DFT results

wurtzite GaN (No. 186), Li on the Ga site neighboring Fe on the Ga site, spin-5/2 center with charge -2, near-Cs symmetry
functional: r2SCAN on HSE06 geometries
sum of Fe atomic spin populations: 3.97 electrons
sum of Ga atomic spin populations: 0.13 electrons
sum of Li atomic spin populations: 0.01 electrons
sum of N atomic spin populations: 0.89 electrons